First-principles data

Crystal & Symmetry & System & Theory & Remark & Result \\
\hline
alpha-quartz SiO2 & P3221 & F on O's site next to interstitial F, charge -1, spin 1/2, about C1 symmetry & r2SCAN on HSE06 geometries & this charge is never the stable one & spin population summed over all F atoms 0.16 electrons; spin population summed over all O atoms 0.22 electrons; spin population summed over all Si atoms 0.62 electrons \\
aniline adsorbed on hydroxylated monoclinic HfO2(-111), with 2.3 terminal OH, 2.3 bridging OH and 2.3 H2O per nm² & - & 0.76 intact molecules per nm² & r2SCAN+rVV10 & - & total Bader charge summed over the adsorbate atoms, net of nuclear charge 0.09 e; VL shift upon adsorption -0.46 eV \\